Mg2AlIn3Se8 in R-3m was studied in r²SCAN, where its ρ equals 4.979 g/cm^3, its average nearest-neighbor distance ⟨dNN⟩ equals 2.613 Å, its cell parameter a equals 7.934 Å, its c lattice constant equals 19.30 Å, its average nearest-neighbor distance around Al (CN = 6) equals 2.610 Å and its average nearest-neighbor distance around In (CN = 6) equals 2.744 Å.

BaPAs in P21/m was studied in r²SCAN, where its ρ equals 4.844 g/cm^3, its average nearest-neighbor distance ⟨dNN⟩ equals 2.664 Å, its cell parameter a equals 4.954 Å, its unit-cell edge length b equals 3.789 Å, its c lattice constant equals 8.927 Å and its conventional unit cell angle β equals 95.60 °.

Within r²SCAN, the Ni-Li-Zn compound NiLiZn5 in #123 is found to have a ρ of 6.580 g/cm^3, an average nearest-neighbor distance ⟨dNN⟩ of 2.493 Å, a cell parameter a of 4.200 Å, a c lattice constant of 5.616 Å and an average distance from the Li site to its 12 nearest neighbors of 2.733 Å.

Within r²SCAN, the strontium niobium sulfide SrNb2S6 in #12 is found to have a ρ of 3.325 g/cm^3, an average nearest-neighbor distance ⟨dNN⟩ of 2.386 Å, a cell parameter a of 11.93 Å, a unit-cell edge length b of 4.677 Å, a c lattice constant of 9.115 Å and a conventional unit cell angle β of 113.8 °.

Within r²SCAN, the Mo-Co-Al compound MoCoAl2 in #123 (remark: not the ground state; doubtful) is found to have a ρ of 6.468 g/cm^3, an average nearest-neighbor distance ⟨dNN⟩ of 2.638 Å, a cell parameter a of 3.863 Å, a c lattice constant of 3.593 Å and an average distance from the Co site to its 12 nearest neighbors of 2.669 Å.

Within r²SCAN, ordered Ti0.75Zr0.25 in #65 is found to have a ρ of 5.163 g/cm^3, an average nearest-neighbor distance ⟨dNN⟩ of 2.985 Å, a cell parameter a of 5.978 Å, a unit-cell edge length b of 8.406 Å, a c lattice constant of 3.006 Å and an average distance from the Ti site to its 12 nearest neighbors of 2.989 Å.

rock-salt InSe (+0.75% biaxial strain in the (001) plane) was studied in r²SCAN, where its ρ equals 6.339 g/cm^3 and its maximum first-shell Se–neighbour separation r_max equals 2.953 Å. In experiments on unstrained InSe (phase not stated), the density is 5.55 g/cm³.

Sr2PdAuN in P4/mmm was studied in PBEsol, where its ρ equals 7.567 g/cm^3, its average nearest-neighbor distance ⟨dNN⟩ equals 2.495 Å, its cell parameter a equals 5.203 Å, its c lattice constant equals 3.993 Å and its average distance from the Au site to its 2 nearest neighbors equals 1.997 Å.

Within r²SCAN, the Zr-Sc-In-Al compound ZrSc3In2Al2 in #107 is found to have a ρ of 5.115 g/cm^3, an average nearest-neighbor distance ⟨dNN⟩ of 2.999 Å, a cell parameter a of 4.394 Å, a c lattice constant of 17.14 Å, an average nearest-neighbor distance around Zr (CN = 12) of 3.080 Å and an average nearest-neighbor distance around Sc (CN = 12) of 3.085 Å.

ordered Hf1.5Ti0.5CGe in #156 was studied in r²SCAN, where its ρ equals 10.26 g/cm^3, its average nearest-neighbor distance ⟨dNN⟩ equals 2.374 Å, its cell parameter a equals 3.248 Å, its c lattice constant equals 13.33 Å and its average distance from the Hf site to its 3 nearest neighbors equals 2.261 Å.

Within r²SCAN+rVV10, Sn2Sb2Te5 in #164 is found to have a ρ of 6.373 g/cm^3, an average nearest-neighbor distance ⟨dNN⟩ of 3.075 Å, a cell parameter a of 4.365 Å, a c lattice constant of 17.67 Å and an average distance from the Sb site to its 6 nearest neighbors of 3.102 Å.

Within r²SCAN, ordered GeS0.25Te0.75 in #12 is found to have a ρ of 5.904 g/cm^3, an average nearest-neighbor distance ⟨dNN⟩ of 2.858 Å, a cell parameter a of 13.68 Å, a unit-cell edge length b of 4.131 Å, a c lattice constant of 7.121 Å and a conventional unit cell angle β of 99.72 °.

the zinc cadmium selenide ZnCd2Se3 in #24 was studied in HSE06, where its ρ equals 6.086 g/cm^3, its average nearest-neighbor distance ⟨dNN⟩ equals 2.593 Å, its cell parameter a equals 4.107 Å, its unit-cell edge length b equals 7.265 Å, its c lattice constant equals 19.28 Å and its average nearest-neighbor distance around Zn (CN = 4) equals 2.533 Å.

BaCdSn in Imm2 was studied in r²SCAN, where its ρ equals 6.349 g/cm^3, its average nearest-neighbor distance ⟨dNN⟩ equals 3.147 Å, its cell parameter a equals 5.265 Å, its unit-cell edge length b equals 8.563 Å, its c lattice constant equals 8.550 Å and its average distance from the Cd site to its 3 nearest neighbors equals 2.995 Å.

Pt in Cmcm was studied in PBEsol, where its ρ equals 21.41 g/cm^3, its average nearest-neighbor distance ⟨dNN⟩ equals 2.718 Å, its cell parameter a equals 2.718 Å, its unit-cell edge length b equals 4.727 Å, its c lattice constant equals 4.710 Å and its average distance from the Pt site to its 12 nearest neighbors equals 2.779 Å. Experiment gives Pt (native platinum, Fm-3m) a density of 21.45 g/cm³.

Within r²SCAN, B7N4Sb3 in I-4m2 is found to have a ρ of 5.287 g/cm^3, an average nearest-neighbor distance ⟨dNN⟩ of 1.911 Å, a cell parameter a of 2.728 Å, a c lattice constant of 41.95 Å and an average distance from the Sb site to its 4 nearest neighbors of 2.540 Å.